We ran ωB97X-D3(BJ) on the insertion reaction SiH(CH₃)₃ + GeH₂ → CH₃GeH₂SiH(CH₃)CH₃ in the gas phase and found that its Hirshfeld charge of the silicon atom in the product is 0.26 e and its Hirshfeld charge of the germanium atom in the product is 0.20 e. When SiH2CH3 adsorbed on Si-terminated MnP-type RhSi(011) (axes b < a < c) precovered with 20.2 Rh per nm² (1.58 nm² cell) is calculated with RPBE//rev-vdW-DF2 (remark: the same calculation in rev-vdW-DF2 missed its lab check on clean surfaces), the formation energy (gas-phase references: CH₄, SiH₄, H₂) is -1.74 eV and the change in adsorption energy relative to the clean surface (positive = weaker binding) is -1.50 eV. We ran LAK on r2SCAN geometries on an O atom (bonded to 4 Zn; 2.62 Å from the defect) at interstitial H (charge -1; as H on metal; nearest metals Zn at 1.6 Å, Zn at 1.7 Å, Zn at 2.0 Å, Zn at 2.6 Å and Zn at 3.4 Å) in amorphous In-Zn-O with In:Zn = 1:3 (remark: such values missed their lab check; a learned potential made the glass; usually not the lowest form at this charge; the sign means little, as η is near 1) and found that its oxygen-17 quadrupolar coupling C_Q is -2.09 MHz. When C on B's site next to O on N's site in BN (F-43m) (charge 0, C3v symmetry, atom: the defect's C, with 3 N as neighbours) is calculated with PBEsol at r2SCAN's lattice, the Einstein frequency along the stiffest axis (all other atoms fixed, 96-site supercell, single k-point) is 1042 cm^-1. When a tin substitutional on hafnium (SnHf) in tetragonal hafnium oxide is calculated with HSE06 (remark: a further charge may be stable), the most positive stable charge state is 0.00 e and the q_min (lowest stable charge state) is -2 e. We ran TASK on r2SCAN+rVV10 geometries on a polar Pca2_1 ZrO₂(001) slab between the Ti faces of two TiN(111) electrodes shorted together (8 cation planes thick, rock-salt TiN strained to fit the film, abrupt single-domain model, polarization counted from cubic fluorite, with 1/2 O removed and 1/2 N added for each outermost cation at its top interface) (remark: not checked against measurements; a band edge is near the Fermi level in r2SCAN+rVV10, so carriers may spill into the film; electrons in the film probably pin an interface's barrier; such voltages were far off in lab checks, mostly with the wrong sign) and found that its top-minus-bottom electron barrier asymmetry at D = 0, expressed as a voltage is 0.02 V. We ran HSE06 on an osmium substitutional on titanium (OsTi) in antiferrodistortive strontium titanate (charge 0, spin 1, about C1 symmetry, nucleus: Os with 6 O at 1.93 to 2.00 Å, part of the defect and with the most spin) (remark: transition-metal guests' couplings missed their lab check; much of the isotropic part may be the PAW potential's error; the PAW potential made test molecules' isotropic parts too large; some of the distortion may be the host's own; the orbital term is left out, and may be large; the isotropic part lacks core polarization; in a test radical the isotropic part was over 25% off the all-electron value) and found that its osmium-189 hyperfine tensor eigenvalue closest to zero is -254 MHz, its osmium-189 hyperfine tensor eigenvalue with the second-largest absolute value is -371 MHz and its ¹⁸⁹Os HFC tensor eigenvalue with the largest absolute value is -371 MHz. We ran HSE06 ΔSCF on r2SCAN geometries on the nearest metal to an H on metal at an O vacancy holding two H (charge 0) in amorphous In-Zn-O with In:Zn = 1:1 (remark: not checked against measurements; a learned potential made the glass; some sites aren't minima in HSE06; some sites include a lasting rearrangement of the glass) and found that its Zn 2p BE shift vs. the defect-free film's Zn mean (highest of 5 sites occupied by Zn) is 0.32 eV and its Zn 2p ΔBE spread (1σ over the 5 selected sites that are Zn) is 0.22 eV.